Simulation summary

r²SCAN predicts that ordered Mg0.5Cd0.5S0.5Se0.5 (R3m) (-0.75% biaxial strain in the (0001) plane) has a lowest zone-centre optic mode frequency (negative when imaginary) of 53.00 cm⁻¹, a mean phonon thermal conductivity κph at a temperature of 300 K of 9.631 W m-1 K-1, an in-plane (⊥ c) lattice thermal conductivity at room temperature of 10.62 W m-1 K-1, a c-axis phonon thermal conductivity κph at room temperature of 7.646 W m-1 K-1 and a mean κ_lat of the monoisotopic crystal at room temperature of 9.967 W m-1 K-1.
PET-OMat-S (machine-learned potential) predicts that Pt3Sn2S2 (R-3m) has a lowest zone-centre optic mode frequency (negative when imaginary) of -37.47 cm⁻¹.
PBEsol predicts that tetragonal barium dioxide (I4/mmm) (+2.4% shear strain between [001] and [110]) has a lowest zone-centre optic mode frequency (negative when imaginary) of 161.3 cm⁻¹, a direction-averaged optical dielectric constant of 3.678 and a long-wavelength refractive index n∞ averaged over polarisation directions of 1.918. When unstrained BaO2 (I4/mmm) is measured, the refractive index is 1.85 (at 589 nm, greatest principal value).
PBEsol gives MnCu5 (Cmmm) a lowest zone-centre optic mode frequency (negative when imaginary) of 155.5 cm⁻¹.